Ti$_{3}$Mn$_{8}$Ga (space group P3m1); MS-B86bl; density of states within about 0.4 eV of the Fermi level: 1.064 states/eV per atom
ErSF(1 0 0) surface (space group P4/nmm), film thickness 3.7 Å; sX-LDA (remark: not the ground state; doubtful: this k-mesh is coarse for a metal); ionization energy: 6.96 eV
MgZn$_{5}$S$_{3}$Se$_{3}$ (space group Pm), As dopant on a S site (site 1 of 3), 1 in every 6 substituted; DFT-PBEsol; computed widest gap near the Fermi level: 1.027 eV; computed gap between filled and empty levels: 0.000 eV
Cd$_{2}$ZnTe$_{3}$(0 1 0) surface (space group Cc), film thickness 20.2 Å; vdW-DF2 (remark: doubtful: it includes the strain energy of another functional's geometry); surface energy: 0.26 J/m2
ZrIr$_{7}$ (space group Fm$\bar{3}$m), neutral interstitial H atom, supercell size: 32 atoms; optB88-vdW; density of states within about 0.4 eV of the Fermi level: 0.729 states/eV per atom
rock-salt ScSe, N dopant on a Se site, 1 in every 16 substituted; DFT (LDA); density of states within about 0.4 eV of the Fermi level: 0.620 states/eV per atom
Ca2YAg (space group P4mm), (110) surface, 7.7 Å film; r2SCAN+SOC (remark: doubtful: it includes the strain energy of another functional's geometry); surface energy: 0.67 J/m2
Ba$_{2}$LaHfO$_{6}$ (space group C2/m), neutral native Hf interstitial, supercell size: 30 atoms; DFT-PBEsol (remark: doubtful: the average over energy may be far from the value at the Fermi level itself, and can even change the other way); density of states within about 0.4 eV of the Fermi level: 0.092 states/eV per atom